Calculated properties

Calculations on AlZr3S6 (P321) with r²SCAN+rVV10 yield a formation energy of -1.56 eV/atom.
With r2SCAN, we obtain for Mg7Pd (Im-3m) a formation energy of -0.13 eV/atom.
With r²SCAN+U, we obtain for U2O3 (P-3m1) a formation energy of -3.16 eV/atom.
With r²SCAN+rVV10, we obtain for CuMg2GaS4 (Pmn21) a formation energy of -1.16 eV/atom.
Calculations on Zr2BeSiS (P-6m2) with r2SCAN yield a formation energy of -1.19 eV/atom.
Calculations on ZrPdSb (Pnma) with r2SCAN yield a formation energy of -0.80 eV/atom.
With r2SCAN, we obtain for K2OsTaO6 (Fm-3m) a formation energy of -2.19 eV/atom.
Calculations on CoSbAs (Fdd2) with PBE yield a formation energy of -0.26 eV/atom.
Calculations on zircon (ZrSiO4) with r2SCAN yield a formation energy of -3.42 eV/atom. As measured, it has a formation enthalpy of -2031.5 kJ/mol (zircon, 298 K).
With r2SCAN, we obtain for Na3Sr3VAs4 (P63mc) a formation energy of -0.96 eV/atom.
Calculations on Ba2BeBiN (P21/m) with r²SCAN+rVV10 yield a formation energy of -0.99 eV/atom.
With r2SCAN, we obtain for grattarolaite (Fe3O3(PO4)) a formation energy of -1.92 eV/atom.